Computed values

LDA run on Mo₃NbS₂Se₆ (P3m1, No. 156) finished: D(E) averaged from about 0.4 eV below to about 0.4 eV above E_F = 0.233 states/eV per atom